First-principles data

vdW-DF3-opt2 gives tetragonal Ti5Ru4Al (space group P4/mmm) a N(E) within ~0.2 eV of E_F of 0.528 states/eV per atom.

DFT-r2SCAN gives the (001) surface of Pt2GaSi (space group P21/m) (6.2 Å film) a N(E) within ~0.2 eV of E_F of 0.366 states/eV per atom.

DFT-r2SCAN gives the (10-10) surface of TiCu2 (space group P6/mmm) (10.9 Å film) a N(E) within ~0.2 eV of E_F of 0.756 states/eV per atom.

vdW-DF predicts that hexagonal Ni2SnSb (space group P-6m2) has a N(E) within ~0.2 eV of E_F of 0.515 states/eV per atom and a mean Fermi speed of 6.313 10⁵ m/s.

r2SCAN+SOC gives the (001) surface of tetragonal tantalum diarsenide (space group I4/mmm) (8.5 Å film) a N(E) within ~0.2 eV of E_F of 0.496 states/eV per atom.

DFT-PBEsol predicts that tetragonal Ta3B2 (space group P4/mbm) has a N(E) within ~0.2 eV of E_F of 0.269 states/eV per atom.

DFT (LDA) predicts that the (100) surface of monoclinic Ti2Pt3Zn (space group C2/m) (12.3 Å film) has a N(E) within ~0.2 eV of E_F of 0.792 states/eV per atom and a maximum atom-resolved spin moment of 0.001 Bohr magnetons.

DFT-HSE06 predicts that tetragonal Al4Si (space group I4/m) has a N(E) within ~0.2 eV of E_F of 0.348 states/eV per atom.